Formula	Space group	Case	Method	Remark	Result
Sr2O5I	C2	(100) surface, 9.1 Å film	r2SCAN	-	density of states within about 0.2 eV of the Fermi level 0.562 states/eV per atom
NiAu$_{4}$	I4/m	-	r2SCAN	-	density of states within about 0.2 eV of the Fermi level 0.464 states/eV per atom
Zr$_{3}$MnAl$_{3}$Si$_{2}$	P$\bar{6}$2m	(10$\bar{1}$0) face, 22.7 Å film	r2SCAN	-	density of states within about 0.2 eV of the Fermi level 0.428 states/eV per atom
Au3Al2	R-3m	-	r2SCAN+D4	-	density of states within about 0.2 eV of the Fermi level 0.292 states/eV per atom
NbRh	P2$_{1}$/m	(110) face, 9.5 Å film	r2SCAN	-	density of states within about 0.2 eV of the Fermi level 0.889 states/eV per atom
Au2Cu3	R-3m	(0001) surface, 3.6 Å film	r2SCAN+rVV10	doubtful: the k-mesh, or the interpolation on it, may be too coarse	density of states within about 0.2 eV of the Fermi level 0.476 states/eV per atom
V$_{2}$NiCu	P4/mmm	-	LDA	-	density of states within about 0.2 eV of the Fermi level 0.990 states/eV per atom; mean Fermi velocity 3.319 10⁵ m/s
Sc$_{2}$RhGeSi	C2/m	-	r2SCAN	-	density of states within about 0.2 eV of the Fermi level 0.500 states/eV per atom
Sc4ZrRh5	P4/mmm	-	r2SCAN+D3(BJ)	doubtful	density of states within about 0.2 eV of the Fermi level 0.450 states/eV per atom
TaFe2Pt	I-4m2	(100) surface, 3.7 Å film	TASK	-	density of states within about 0.2 eV of the Fermi level 0.638 states/eV per atom; spin polarisation near the Fermi level -41.37 %; largest spin moment on one atom 3.225 μB
Y$_{3}$PtPd$_{2}$Sn$_{3}$	P$\bar{6}$2m	(10$\bar{1}$0) face, 19.3 Å film	r2SCAN+SOC	-	density of states within about 0.2 eV of the Fermi level 0.447 states/eV per atom
CaRhGa$_{3}$	I4mm	-	r2SCAN	-	density of states within about 0.2 eV of the Fermi level 0.479 states/eV per atom
Ni$_{2}$Zn$_{2}$Ge	P$\bar{3}$m1	(10$\bar{1}$0) face, 13.6 Å film	PBEsol	-	density of states within about 0.2 eV of the Fermi level 0.456 states/eV per atom
Ni$_{5}$SnAs$_{2}$	Immm	(001) face, 16.7 Å film	PBEsol	-	density of states within about 0.2 eV of the Fermi level 0.643 states/eV per atom
Nb$_{2}$WMo$_{6}$	C2/m	-	PBEsol	-	density of states within about 0.2 eV of the Fermi level 0.524 states/eV per atom; shear modulus (Hill average) 116.4 GPa; Young's modulus (Hill average) 304.5 GPa; Poisson's ratio (Hill average) 0.307; longitudinal speed of sound in a polycrystal 6.157 km/s; transverse speed of sound in a polycrystal 3.246 km/s
ordered Hf$_{0.5}$Ti$_{0.5}$TaGe	I4mm	-	PBEsol	-	density of states within about 0.2 eV of the Fermi level 0.491 states/eV per atom; shear modulus (Hill average) 55.19 GPa; Young's modulus (Hill average) 148.8 GPa; elastic constant C11 200.8 GPa; elastic constant C12 185.3 GPa; elastic constant C13 91.37 GPa
Zr$_{4}$Sn$_{2}$CN	P$\bar{3}$m1	-	LDA	-	density of states within about 0.2 eV of the Fermi level 0.414 states/eV per atom
CoPtZn$_{2}$	Fm$\bar{3}$m	-	mBEEF	-	density of states within about 0.2 eV of the Fermi level 0.387 states/eV per atom; mean Fermi velocity 5.701 10⁵ m/s
TiIr$_{2}$Ga	I4/mmm	(100) face, 4.1 Å film	WC	-	density of states within about 0.2 eV of the Fermi level 0.462 states/eV per atom
HfCuGe$_{2}$	P4/nmm	(100) face, 3.8 Å film	HSE06	-	density of states within about 0.2 eV of the Fermi level 0.314 states/eV per atom
BaRhPtIn$_{2}$	P4/nmm	(100) face, 7.0 Å film	r2SCAN+SOC	-	density of states within about 0.2 eV of the Fermi level 0.478 states/eV per atom
Ru$_{2}$Ir$_{3}$Co$_{2}$	C2/m	(100) face, 13.0 Å film	PBEsol	-	density of states within about 0.2 eV of the Fermi level 1.278 states/eV per atom; spin polarisation near the Fermi level -8.98 %; largest spin moment on one atom 1.653 μB
WNi$_{2}$	Immm	(110) face, 8.5 Å film	r2SCAN	-	density of states within about 0.2 eV of the Fermi level 0.598 states/eV per atom
IrPdSi$_{2}$	P2$_{1}$/m	(110) face, 8.8 Å film	r2SCAN+SOC	-	density of states within about 0.2 eV of the Fermi level 0.393 states/eV per atom
Ta4WMo	P4/mmm	(110) surface, 9.1 Å film	r2SCAN+SOC	-	density of states within about 0.2 eV of the Fermi level 0.838 states/eV per atom
ScZrNi$_{2}$	Fm$\bar{3}$m	(110) face, 6.7 Å film	PBEsol	-	density of states within about 0.2 eV of the Fermi level 0.795 states/eV per atom
CoPt$_{5}$Ni$_{4}$	P4/mmm	(110) face, 5.7 Å film	PBEsol	-	density of states within about 0.2 eV of the Fermi level 1.584 states/eV per atom; spin polarisation near the Fermi level -43.19 %; largest spin moment on one atom 2.089 μB
TiF	R-3m	sheet, 4 layers	HSE06+D3(BJ)	-	density of states within about 0.2 eV of the Fermi level 0.258 states/eV per atom
TaCo6Ge6	P6/mmm	(10-11) surface, 7.5 Å film	HSE06	-	density of states within about 0.2 eV of the Fermi level 0.379 states/eV per atom
Ti3W	Cmcm	(001) surface, 8.8 Å film	r2SCAN+SOC	-	density of states within about 0.2 eV of the Fermi level 1.286 states/eV per atom
Ta$_{4}$Mo	-	slab model of the (001) surface, about 8 Å thick ({100} on the underlying cubic axes), with V for the outermost Ta	HSE06	-	density of states within about 0.2 eV of the Fermi level 0.757 states/eV per atom
TiTaWAl	-	slab model of the (110) surface, about 12 Å thick, with Ga for the outermost Al	PBEsol	-	density of states within about 0.2 eV of the Fermi level 0.765 states/eV per atom